Relaxed structures from a DFT study of Co on Si's site at the 90° Shockley partial in Si (Fd-3m)

They can include metastable forms and reference structures, such as a clean host or a free molecule. Learned potentials proposed many of the starting structures, and made any amorphous part.

The defect in the dipole's cell (CoSi575, net moment 1 μB), relaxed in r2SCAN:
576
Lattice="18.8602 -18.9094 0.0129 21.0645 18.9094 -0.0214 0 0 15.3992" pbc="T T T"
Si 19.638 -16.149 0.022
Si 21.817 -15.327 0.033
Si 15.072 -12.997 0.019
Si 21.718 -12.959 0.04
Si 17.293 -12.202 0.025
Si 23.91 -12.152 0.02
Si 10.559 -9.865 0.023
Si 17.265 -9.836 0.027
Si 23.878 -9.811 0.017
Si 12.8 -9.055 0.009
Si 19.524 -6.684 0.008
Si 8.263 -5.882 0.011
Si 15.086 -5.907 0.017
Si 21.753 -5.896 0.006
Si 28.344 -5.931 0.02
Si 28.387 -3.586 0.028
Si 15.177 -3.539 0.008
Si 21.858 -3.538 0.005
Si 3.681 -2.756 0.021
Si 17.45 -2.767 0.007
Si 24.092 -2.748 -0.002
Si 17.744 -0.413 0.015
Si 1.082 0.398 0.031
Si 20.26 2.749 0.004
Si 34.016 2.705 0.016
Si 7.336 2.794 0.002
Si 13.742 2.892 0.016
Si 29.333 3.432 0.046
Si 22.51 3.545 0.005
Si 36.225 3.548 0.008
Si 15.953 3.602 0.006
Si 29.362 5.83 0.022
Si 16.013 5.938 0.008
Si 22.617 5.904 0.003
Si 31.61 6.643 0.001
Si 18.224 6.709 0.002
Si 24.862 6.679 0.007
Si 24.894 9.046 0.004
Si 11.639 9.061 -0.011
Si 18.245 9.056 0.004
Si 13.846 9.823 0.023
Si 20.454 9.849 -0.002
Si 27.13 9.829 0.016
Si 20.422 12.204 -0.004
Si 27.106 12.205 0.002
Si 16.021 12.939 -0.012
Si 22.632 12.995 -0.004
Si 22.537 15.354 -0.006
Si 18.104 16.133 -0.01
Si 19.483 -9.038 0.055
Si 3.347 -0.397 0.082
Si 7.629 0.43 0.072
Si 13.826 12.156 0.056
Si 30.6 -2.855 0.156
Si 13.35 0.609 0.263
Si 31.137 -0.611 0.66
Si 11.135 0.616 1.254
Si 33.34 -0.61 1.661
Si 11.724 -3.426 1.806
Si 10.576 2.867 1.759
Si 16.323 -16.148 1.945
Si 18.524 -15.345 1.947
Si 18.416 -12.989 1.949
Si 25.017 -12.955 1.925
Si 13.897 -12.259 1.943
Si 13.915 -9.867 1.945
Si 27.181 -9.818 1.906
Si 29.401 -9.096 1.924
Si 9.435 -9.041 1.945
Si 29.401 -6.776 1.931
Si 22.85 -6.677 1.928
Si 9.44 -6.636 1.932
Si 18.439 -5.927 1.949
Si 25.062 -5.9 1.92
Si 11.693 -5.826 1.871
Si 18.531 -3.553 1.946
Si 4.835 -3.534 1.95
Si 25.148 -3.549 1.925
Si 33.749 -2.899 1.928
Si 14.063 -2.706 1.909
Si 20.776 -2.746 1.927
Si 21.05 -0.395 1.91
Si 27.616 -0.425 1.883
Si 23.322 0.394 1.862
Si 37.709 0.401 1.916
Si 23.622 2.743 1.917
Si 4.07 2.765 1.937
Si 16.967 2.752 1.936
Si 32.732 3.384 1.932
Si 19.193 3.546 1.932
Si 25.916 3.492 1.915
Si 6.222 3.612 1.906
Si 12.71 3.728 1.921
Si 32.72 5.8 1.922
Si 19.296 5.901 1.928
Si 25.989 5.869 1.921
Si 12.732 6.036 1.93
Si 14.947 6.737 1.934
Si 21.52 6.697 1.928
Si 8.336 6.769 1.862
Si 28.269 9.03 1.939
Si 14.951 9.064 1.945
Si 21.554 9.057 1.927
Si 17.151 9.846 1.929
Si 23.78 9.846 1.926
Si 17.117 12.19 1.927
Si 23.756 12.211 1.924
Si 19.309 12.987 1.923
Si 25.981 13.009 1.927
Si 19.211 15.338 1.915
Si 21.397 16.143 1.917
Si 21.08 18.502 1.927
Si 20.602 -12.142 1.975
Si 16.175 -9.079 1.977
Si 22.78 -9.024 1.951
Si 16.191 -6.703 1.954
Si 31.594 -6.013 2.02
Si 27.364 -2.782 1.955
Si 7.059 -2.704 1.957
Si 14.531 -0.377 2.01
Si 4.476 0.417 2.002
Si 16.75 0.396 1.961
Si 30.385 2.647 2.031
Si 28.251 6.63 1.961
Si 20.541 -9.758 2.067
Si 31.576 -3.688 2.089
Si 6.79 -0.337 2.107
Si 29.812 0.34 2.322
Si 11.234 -0.342 3.462
Si 34.247 0.329 3.679
Si 9.465 3.684 3.694
Si 26.085 -9.066 3.837
Si 19.623 -6.768 3.827
Si 26.094 -6.739 3.847
Si 12.801 -6.635 3.826
Si 21.781 -5.861 3.847
Si 21.873 -3.517 3.847
Si 24.094 -2.739 3.846
Si 10.662 -2.65 3.754
Si 24.305 -0.39 3.822
Si 36.563 -0.419 3.785
Si 1.102 0.404 3.848
Si 26.521 0.378 3.775
Si 33.978 2.692 3.83
Si 13.684 2.781 3.827
Si 22.524 3.541 3.844
Si 36.2 3.514 3.839
Si 22.628 5.905 3.847
Si 9.445 6.009 3.763
Si 24.876 6.684 3.844
Si 18.235 9.038 3.85
Si 24.911 9.06 3.846
Si 20.413 12.194 3.848
Si 27.149 12.253 3.848
Si 22.621 12.985 3.847
Si 22.519 15.342 3.842
Si 18.108 16.144 3.838
Si 19.644 -16.147 3.872
Si 21.827 -15.338 3.872
Si 15.044 -13.035 3.863
Si 21.722 -12.986 3.866
Si 17.263 -12.253 3.871
Si 23.915 -12.188 3.857
Si 10.552 -9.871 3.865
Si 17.352 -9.907 3.89
Si 23.884 -9.844 3.852
Si 12.783 -9.035 3.85
Co 19.414 -9.004 3.858
Si 28.31 -6.039 3.853
Si 15.066 -5.879 3.864
Si 8.325 -5.803 3.865
Si 28.333 -3.732 3.862
Si 34.817 -3.613 3.88
Si 15.135 -3.501 3.869
Si 8.312 -3.388 3.855
Si 3.656 -2.766 3.865
Si 17.428 -2.751 3.864
Si 3.334 -0.405 3.872
Si 17.728 -0.399 3.921
Si 13.432 0.423 3.901
Si 19.998 0.396 3.87
Si 20.273 2.748 3.853
Si 26.99 2.704 3.876
Si 7.291 2.895 3.857
Si 15.901 3.551 3.856
Si 29.357 5.822 3.917
Si 15.991 5.903 3.858
Si 31.609 6.634 3.857
Si 18.206 6.687 3.852
Si 11.639 6.772 3.851
Si 11.634 9.092 3.858
Si 13.853 9.814 3.877
Si 20.444 9.838 3.852
Si 27.152 9.86 3.856
Si 13.841 12.137 3.909
Si 16.019 12.954 3.862
Si 30.467 -2.871 4.025
Si 29.326 3.424 3.98
Si 7.701 0.605 4.123
Si 29.91 -0.62 4.529
Si 9.906 0.607 5.123
Si 27.696 -0.613 5.521
Si 10.442 2.852 5.627
Si 20.497 -9.814 5.656
Si 22.739 -9.05 5.742
Si 18.456 -5.952 5.743
Si 11.714 -3.437 5.739
Si 33.413 -0.435 5.716
Si 37.694 0.39 5.706
Si 8.35 6.75 5.713
Si 21.101 18.508 5.744
Si 16.295 -16.162 5.79
Si 18.504 -15.367 5.798
Si 18.402 -13.012 5.794
Si 25.015 -12.94 5.793
Si 13.936 -12.214 5.787
Si 20.594 -12.182 5.77
Si 13.922 -9.839 5.769
Si 27.188 -9.827 5.757
Si 16.168 -9.069 5.771
Si 29.395 -9.066 5.794
Si 9.433 -9.048 5.791
Si 16.203 -6.703 5.766
Si 22.82 -6.706 5.773
Si 29.397 -6.744 5.801
Si 9.438 -6.646 5.787
Si 31.602 -6.003 5.843
Si 25.031 -5.94 5.773
Si 11.687 -5.834 5.763
Si 4.819 -3.551 5.781
Si 18.548 -3.575 5.761
Si 25.093 -3.604 5.776
Si 27.302 -2.896 5.768
Si 20.788 -2.751 5.774
Si 33.704 -2.797 5.785
Si 7.028 -2.707 5.771
Si 14.023 -2.7 5.816
Si 21.066 -0.4 5.789
Si 4.316 0.411 5.823
Si 16.592 0.402 5.843
Si 23.305 0.405 5.771
Si 16.955 2.746 5.783
Si 4.074 2.776 5.784
Si 23.601 2.755 5.78
Si 19.189 3.538 5.775
Si 25.875 3.528 5.781
Si 32.856 3.504 5.788
Si 6.231 3.633 5.801
Si 12.656 3.582 5.754
Si 12.7 5.928 5.762
Si 19.294 5.898 5.776
Si 25.973 5.894 5.78
Si 32.78 5.877 5.779
Si 14.913 6.693 5.784
Si 21.522 6.688 5.773
Si 28.229 6.665 5.811
Si 14.934 9.033 5.799
Si 21.555 9.049 5.773
Si 28.26 9.05 5.788
Si 17.142 9.815 5.776
Si 23.781 9.834 5.773
Si 17.12 12.157 5.772
Si 23.752 12.199 5.769
Si 19.305 12.986 5.771
Si 25.973 12.994 5.771
Si 19.215 15.344 5.766
Si 21.404 16.146 5.768
Si 31.579 -3.681 5.897
Si 6.525 -0.372 5.884
Si 14.268 -0.338 5.946
Si 30.633 2.677 5.89
Si 31.229 0.369 6.176
Si 9.813 -0.373 7.309
Si 26.778 0.332 7.537
Si 10.411 -2.682 7.596
Si 24.455 -0.409 7.638
Si 34.516 0.368 7.603
Si 9.461 3.677 7.587
Si 9.436 6 7.64
Si 19.638 -16.153 7.722
Si 21.819 -15.336 7.714
Si 15.069 -13 7.718
Si 21.721 -12.972 7.703
Si 17.29 -12.207 7.72
Si 23.908 -12.153 7.703
Si 10.553 -9.865 7.718
Si 17.256 -9.841 7.715
Si 23.862 -9.813 7.683
Si 12.792 -9.056 7.698
Si 19.475 -9.051 7.671
Si 26.081 -9.036 7.671
Si 12.825 -6.671 7.672
Si 19.522 -6.695 7.701
Si 26.127 -6.697 7.697
Si 8.263 -5.883 7.711
Si 15.086 -5.908 7.694
Si 21.749 -5.901 7.7
Si 28.34 -5.933 7.721
Si 28.386 -3.587 7.729
Si 34.808 -3.636 7.685
Si 8.187 -3.509 7.699
Si 15.177 -3.54 7.698
Si 21.856 -3.542 7.705
Si 3.681 -2.757 7.721
Si 17.454 -2.776 7.691
Si 24.09 -2.751 7.698
Si 17.745 -0.419 7.705
Si 36.725 -0.414 7.665
Si 1.082 0.394 7.732
Si 19.98 0.398 7.692
Si 20.26 2.748 7.704
Si 27.025 2.693 7.667
Si 34.014 2.703 7.716
Si 7.335 2.793 7.701
Si 13.742 2.892 7.716
Si 29.332 3.431 7.747
Si 22.51 3.545 7.705
Si 36.223 3.545 7.707
Si 15.952 3.602 7.705
Si 29.361 5.829 7.723
Si 16.013 5.938 7.709
Si 22.617 5.903 7.704
Si 31.608 6.642 7.702
Si 11.641 6.739 7.682
Si 18.224 6.709 7.702
Si 24.862 6.679 7.707
Si 24.894 9.046 7.704
Si 11.638 9.061 7.69
Si 18.246 9.056 7.705
Si 13.845 9.823 7.725
Si 20.455 9.849 7.699
Si 27.13 9.829 7.715
Si 20.422 12.204 7.696
Si 27.106 12.205 7.702
Si 16.02 12.939 7.688
Si 22.632 12.995 7.696
Si 22.537 15.354 7.694
Si 18.104 16.132 7.69
Si 3.347 -0.398 7.782
Si 7.628 0.43 7.771
Si 13.826 12.156 7.757
Si 30.599 -2.856 7.857
Si 13.35 0.609 7.962
Si 31.136 -0.612 8.361
Si 11.135 0.616 8.954
Si 33.34 -0.608 9.362
Si 11.725 -3.427 9.504
Si 10.575 2.867 9.459
Si 16.322 -16.148 9.644
Si 18.523 -15.346 9.647
Si 18.418 -12.99 9.642
Si 25.012 -12.952 9.618
Si 13.896 -12.257 9.641
Si 20.623 -12.194 9.636
Si 13.894 -9.865 9.633
Si 20.59 -9.841 9.616
Si 27.167 -9.817 9.597
Si 16.133 -9.066 9.644
Si 29.391 -9.096 9.62
Si 9.435 -9.041 9.645
Si 22.795 -9.038 9.625
Si 29.4 -6.777 9.631
Si 16.172 -6.691 9.639
Si 22.833 -6.688 9.626
Si 9.441 -6.636 9.63
Si 18.418 -5.912 9.63
Si 25.049 -5.908 9.622
Si 11.695 -5.826 9.567
Si 25.142 -3.556 9.625
Si 18.523 -3.548 9.636
Si 33.749 -2.898 9.628
Si 20.773 -2.751 9.626
Si 14.065 -2.708 9.604
Si 21.048 -0.399 9.611
Si 27.613 -0.428 9.583
Si 23.32 0.391 9.561
Si 37.709 0.401 9.616
Si 16.968 2.749 9.632
Si 23.621 2.741 9.617
Si 4.068 2.771 9.632
Si 32.732 3.384 9.632
Si 19.193 3.545 9.631
Si 25.915 3.491 9.615
Si 6.22 3.614 9.603
Si 12.71 3.727 9.621
Si 32.72 5.8 9.623
Si 19.296 5.901 9.628
Si 25.988 5.868 9.621
Si 12.73 6.035 9.63
Si 14.946 6.736 9.634
Si 21.52 6.698 9.627
Si 8.332 6.77 9.558
Si 28.269 9.029 9.639
Si 14.95 9.064 9.645
Si 21.555 9.058 9.627
Si 17.15 9.846 9.629
Si 23.781 9.846 9.627
Si 17.117 12.189 9.627
Si 23.757 12.211 9.624
Si 19.309 12.987 9.622
Si 25.981 13.01 9.628
Si 19.211 15.337 9.615
Si 21.397 16.142 9.617
Si 21.08 18.501 9.628
Si 31.593 -6.013 9.72
Si 4.835 -3.533 9.65
Si 27.358 -2.785 9.656
Si 7.059 -2.703 9.657
Si 14.532 -0.378 9.707
Si 4.475 0.421 9.7
Si 16.751 0.391 9.654
Si 30.383 2.645 9.732
Si 28.25 6.629 9.661
Si 31.575 -3.689 9.789
Si 6.789 -0.335 9.806
Si 29.809 0.338 10.022
Si 11.235 -0.343 11.162
Si 34.252 0.335 11.379
Si 9.462 3.686 11.394
Si 26.079 -9.067 11.536
Si 26.092 -6.74 11.546
Si 12.798 -6.633 11.526
Si 21.851 -3.548 11.548
Si 24.077 -2.758 11.545
Si 10.665 -2.651 11.453
Si 24.296 -0.403 11.522
Si 36.565 -0.418 11.486
Si 1.102 0.406 11.548
Si 26.514 0.37 11.474
Si 33.985 2.702 11.53
Si 13.684 2.778 11.527
Si 22.524 3.541 11.543
Si 36.209 3.53 11.538
Si 22.628 5.905 11.547
Si 9.44 6.011 11.463
Si 24.876 6.684 11.544
Si 18.236 9.037 11.549
Si 24.912 9.06 11.546
Si 20.414 12.194 11.548
Si 27.15 12.253 11.548
Si 22.622 12.986 11.547
Si 22.52 15.343 11.542
Si 18.108 16.144 11.539
Si 19.644 -16.145 11.572
Si 21.827 -15.335 11.573
Si 15.063 -13.012 11.562
Si 21.727 -12.985 11.567
Si 17.287 -12.215 11.566
Si 23.919 -12.189 11.557
Si 10.55 -9.871 11.566
Si 17.262 -9.85 11.565
Si 23.879 -9.847 11.551
Si 19.483 -9.059 11.559
Si 12.779 -9.033 11.551
Si 19.524 -6.701 11.551
Si 28.308 -6.04 11.552
Si 15.061 -5.874 11.564
Si 21.747 -5.903 11.551
Si 8.328 -5.803 11.565
Si 28.332 -3.733 11.562
Si 34.817 -3.613 11.579
Si 15.133 -3.497 11.569
Si 8.314 -3.387 11.555
Si 3.656 -2.762 11.566
Si 17.425 -2.746 11.562
Si 3.335 -0.399 11.573
Si 17.726 -0.396 11.618
Si 13.433 0.42 11.6
Si 19.997 0.397 11.569
Si 20.273 2.748 11.553
Si 26.985 2.699 11.576
Si 7.287 2.898 11.557
Si 15.902 3.547 11.555
Si 29.356 5.821 11.617
Si 15.992 5.901 11.557
Si 31.608 6.633 11.557
Si 18.206 6.687 11.551
Si 11.635 6.772 11.55
Si 11.626 9.092 11.555
Si 13.848 9.814 11.576
Si 20.445 9.838 11.551
Si 27.154 9.86 11.556
Si 13.841 12.136 11.608
Si 16.019 12.954 11.561
Si 30.466 -2.871 11.724
Si 29.323 3.421 11.68
Si 7.7 0.607 11.823
Si 29.909 -0.62 12.229
Si 9.905 0.608 12.821
Si 27.695 -0.614 13.221
Si 10.441 2.853 13.326
Si 11.715 -3.437 13.44
Si 33.414 -0.432 13.414
Si 37.696 0.394 13.405
Si 8.347 6.751 13.415
Si 21.102 18.51 13.444
Si 16.298 -16.156 13.489
Si 18.506 -15.356 13.496
Si 18.409 -12.997 13.496
Si 25.011 -12.937 13.5
Si 13.941 -12.208 13.487
Si 20.615 -12.2 13.498
Si 13.919 -9.832 13.476
Si 20.583 -9.847 13.507
Si 27.181 -9.826 13.461
Si 16.155 -9.05 13.491
Si 22.788 -9.055 13.481
Si 29.39 -9.065 13.494
Si 9.436 -9.047 13.494
Si 16.187 -6.684 13.481
Si 22.818 -6.709 13.478
Si 29.398 -6.743 13.499
Si 9.44 -6.646 13.488
Si 31.603 -6.003 13.541
Si 18.43 -5.906 13.475
Si 25.029 -5.941 13.472
Si 11.689 -5.835 13.467
Si 4.82 -3.55 13.481
Si 25.091 -3.606 13.475
Si 18.537 -3.548 13.476
Si 27.301 -2.896 13.466
Si 33.705 -2.795 13.483
Si 7.028 -2.705 13.471
Si 14.025 -2.702 13.52
Si 20.786 -2.749 13.476
Si 21.066 -0.4 13.487
Si 4.314 0.418 13.526
Si 16.592 0.4 13.545
Si 23.305 0.405 13.47
Si 16.955 2.745 13.484
Si 4.07 2.787 13.492
Si 23.6 2.755 13.479
Si 19.189 3.539 13.474
Si 25.875 3.528 13.48
Si 32.858 3.506 13.487
Si 6.229 3.636 13.503
Si 12.656 3.582 13.452
Si 12.698 5.927 13.46
Si 19.294 5.898 13.475
Si 25.973 5.895 13.479
Si 32.784 5.88 13.477
Si 14.912 6.692 13.482
Si 21.522 6.689 13.472
Si 28.229 6.665 13.51
Si 14.932 9.032 13.496
Si 21.555 9.049 13.473
Si 28.262 9.05 13.49
Si 17.141 9.815 13.475
Si 23.781 9.834 13.472
Si 17.12 12.156 13.471
Si 23.752 12.199 13.468
Si 19.305 12.987 13.471
Si 25.974 12.994 13.47
Si 19.215 15.344 13.466
Si 21.403 16.147 13.467
Si 31.58 -3.68 13.596
Si 6.523 -0.369 13.583
Si 14.269 -0.339 13.647
Si 30.635 2.678 13.589
Si 31.23 0.37 13.875
Si 9.813 -0.373 15.008
Si 26.779 0.333 15.236
Si 10.411 -2.681 15.296
Si 24.456 -0.407 15.337
Si 34.517 0.37 15.302
Si 9.461 3.677 15.286
Si 9.436 6 15.341
Si 26.093 -9.034 15.39
Si 12.826 -6.671 15.38
Si 26.132 -6.695 15.395
Si 34.808 -3.635 15.383
Si 8.187 -3.508 15.398
Si 36.726 -0.412 15.363
Si 19.98 0.4 15.392
Si 27.026 2.694 15.366
Si 11.642 6.739 15.381
